First-principles data

[r2SCAN meta-GGA] amorphous gallium-zinc oxide (1:2 Ga:Zn), Zn atom (bonded to 4 O; 3.42 Å from the defect) at an O vacancy (charge +2; the missing O was bonded to 4 Zn; nearest metals Zn at 2.2 Å, Zn at 2.6 Å, Zn at 3.0 Å, Ga at 3.1 Å and Zn at 3.2 Å) (remark: not checked against measurements; a learned potential made the glass; without the cell's charged background, about 0.2 eV higher per unit of positive charge; with the core hole its sign may differ): initial-state zinc 1s core-electron binding energy minus its mean value in the film without defects = -0.10 eV, initial-state Zn 1s core-level binding energy shift relative to the same atom in the defect-free structure = -0.05 eV
[r2SCAN meta-GGA] non-crystalline InGaZnO4 formed by cooling at 3 kelvin per picosecond, Zn atom (bonded to 3 O; to 4 O without the defect; 1.38 Å from the defect) at an O vacancy (charge 0; the missing O was bonded to 2 Ga and 1 Zn; nearest metals Zn at 1.4 Å, Ga at 1.6 Å, Ga at 2.6 Å, Ga at 3.2 Å and Zn at 3.5 Å) (remark: not checked against measurements; a learned potential made the glass; with the core hole its sign may differ): initial-state zinc 1s core-electron binding energy minus its mean value in the film without defects = 0.48 eV, initial-state Zn 1s core-level binding energy shift relative to the same atom in the defect-free structure = 0.10 eV